Simulation summary

With rev-vdW-DF2, we obtain for the band of the O-H stretch of hydrogen-bonded OH bonded to Hf and Si (one mode per cell) at the reacting site after the step O-HfCl3* + H2O2 → O-HfCl2(OOH)* + HCl (earlier: HfCl4 binds at O-H and loses Cl as HCl) on hydroxylated α-cristobalite SiO2(101) (single silanols, 4.9 OH/nm²) (supercell cross-section 1.6 nm²) (remark: the product may have lower forms) a mean bond length ⟨r⟩ of the stretching bonds of 0.994 Å.

Calculations on the band of the Si-O stretch of O bonded to Ga and Si (mixed with the Ga-O stretch of O bonded to Ga and Si; one mode per cell) at the reacting site before the step O-SiH2(NHtBu)* + H2O → O-SiH2(OH)* + tBuNH2 (earlier: SiH2(NHtBu)2 binds at O-H and loses NHtBu as tBuNH2) on amorphous InGaZnO4 with 6.9 OH per nm² (1.2 nm² cell) with r²SCAN+rVV10 (remark: one small patch, and a learned potential made the glass) yield a mean bond length ⟨r⟩ of the stretching bonds of 1.622 Å, a longitudinal interatomic force constant (Cartesian IFC) of the bond of 27.9 eV/Å² and a proportion of the band due to the named motion of 72 %.